Compound  Space group  Functional  Remark  ΔHf [eV atom⁻¹]  experimental value
Pt2NbGe2  No. 139  PET-OMat-S (machine-learned potential)  -  -0.1  -
PbFe2F6  No. 162  PBEsol  -  -2.0  -
LiHg2TlTe4  I-42m  LDA  -  -0.3  -
CrV2WN4  P-6m2  optB88-vdW  doubtful: it includes the strain energy of another functional's geometry  -0.9  -
Cd2Sn3S3Se2  No. 166  MACE-MPA-0 (machine-learned potential)  -  -0.4  -
Ba2IrS6  Fm-3m  HSE06  -  -0.7  -
Hf2VSe6  No. 12  rev-vdW-DF2  -  -1.1  -
Hf3ZrC2  No. 12  r2SCAN  -  -0.8  -
Ca2Mg2SiGe  No. 8  vdW-DF3-opt2  doubtful: it includes the strain energy of another functional's geometry  -0.6  -
Ni3Si  Fm-3m  SCAN+rVV10  -  -0.4  Ni3Si (Pm-3m): formation enthalpy -149 kJ/mol, or -0.386 eV/atom (298 K)
CuAgAl2S3Te  No. 6  PBEsol  -  -0.6  -
Fe2CoGe  No. 216  PBEsol  -  -0.2  -